Calculated properties

Within PBEsol on HSE06 geometries, an O vacancy with added 2 H (charge +2; at the interface; nearest its centre are H at 1.2 Å, O at 1.9 Å and H at 2.1 Å) in a stack of orthorhombic Hf₀.₅Zr₀.₅O₂(100)/amorphous SiO₂ stack (remark: atoms' shifts narrowly missed their lab check; one small model of the interface; the alloy is an ordered stand-in) is found to have an initial-state O 1s binding-energy shift caused by the defect (one atom 2.6 Å from the defect's centre) of 0.61 eV, an initial-state O 1s binding-energy shift caused by the defect (one atom 2.7 Å from the defect's centre) of 0.26 eV, an initial-state Hf 4f binding-energy shift caused by the defect (one atom 2.8 Å from the defect's centre) of 0.60 eV, an initial-state O 1s binding-energy shift caused by the defect (one atom 2.9 Å from the defect's centre) of 0.59 eV, an initial-state Si 2p binding-energy shift caused by the defect (one atom 3.0 Å from the defect's centre) of 0.61 eV and an initial-state Hf 4f binding-energy shift caused by the defect (one atom 3.0 Å from the defect's centre) of 0.40 eV.
Within PBEsol on HSE06 geometries, an O vacancy (charge 0; 1.8 Å into the amorphous ZrO2 from the interface; nearest its centre are Zr at 2.1 Å, Zr at 2.2 Å and O at 2.3 Å) in a stack of bilayer of a-ZrO₂ on top of a-Al₂O₃ (remark: atoms' shifts narrowly missed their lab check; one small model of the interface) is found to have an initial-state O 1s binding-energy shift caused by the defect (one atom 3.2 Å from the defect's centre) of 0.02 eV, an initial-state Zr 3d binding-energy shift caused by the defect (one atom 3.4 Å from the defect's centre) of 0.02 eV, an initial-state Zr 3d binding-energy shift caused by the defect (one atom 3.5 Å from the defect's centre) of -0.02 eV and an initial-state Al 2p binding-energy shift caused by the defect (one atom 3.6 Å from the defect's centre) of 0.11 eV.
Within PBEsol on HSE06 geometries, interstitial H (charge +1; 0.2 Å into the monoclinic HfO2 from the interface; nearest its centre are H at 0.0 Å, O at 1.0 Å and O at 1.9 Å) in a stack of m-HfO₂(001) on a-SiO₂ (remark: atoms' shifts narrowly missed their lab check; one small model of the interface) is found to have an initial-state O 1s binding-energy shift caused by the defect (one atom 3.4 Å from the defect's centre) of 0.26 eV, an initial-state Si 2p binding-energy shift caused by the defect (one atom 3.5 Å from the defect's centre) of 0.25 eV and an initial-state O 1s binding-energy shift caused by the defect (one atom 3.5 Å from the defect's centre) of 0.32 eV.
Within PBEsol on HSE06 geometries, interstitial O (charge -2; 0.8 Å into the amorphous In3GaZn2O8 from the interface; nearest its centre are O at 0.0 Å, Zn at 2.0 Å and Zn at 2.0 Å) in a stack of bilayer of a-HfO₂ on top of a-In₃GaZn₂O₈ (remark: atoms' shifts narrowly missed their lab check; one small model of the interface; includes a wider rearrangement of the stack) is found to have an initial-state O 1s binding-energy shift caused by the defect (one atom 2.8 Å from the defect's centre) of -0.40 eV, an initial-state Zn 2p binding-energy shift caused by the defect (one atom 3.0 Å from the defect's centre) of -0.25 eV, an initial-state O 1s binding-energy shift caused by the defect (one atom 3.0 Å from the defect's centre) of -0.18 eV, an initial-state O 1s binding-energy shift caused by the defect (one atom 3.1 Å from the defect's centre, the lower in value of 2 sorts there) of -0.24 eV, an initial-state O 1s binding-energy shift caused by the defect (one atom 3.1 Å from the defect's centre, the higher in value of 2 sorts there) of -0.17 eV and an initial-state O 1s binding-energy shift caused by the defect (mean over 2 atoms 3.2 Å from the defect's centre) of -0.24 eV.